Computed values

Task: estimate the ωB97M-V//r²SCAN+rVV10 result for the ligand transfer F* + AlCl2(CH3) → Cl* + AlFCl(CH3), which hands Cl to a top Zn atom (originally bonded to 5 F) on ZnF₂ (110) surface (1.65 nm² cell) (remark: not checked against measurements).
Answer: energy of the most strongly bound state found (relative to the separated reactants) -3.29 eV and reaction energy (from the most strongly bound state found to the separated products) 2.76 eV